{"compound": "SiBCP", "space_group": "P3m1, no. 156", "system": "carriers: electrons", "method": "a model fitted to full electron-phonon transport (PBEsol, on bands fitted to HSE06's)", "n-type PF_max (averaged over directions, model fitted to full electron-phonon matrix elements) [μW/(cm K²)]": 59}
{"compound": "HgBeSe2", "space_group": "I-42d, no. 122", "system": "carriers: electrons", "method": "a model fitted to full electron-phonon transport (PBEsol, on bands fitted to HSE06's)", "n-type PF_max (averaged over directions, model fitted to full electron-phonon matrix elements) [μW/(cm K²)]": 5.6}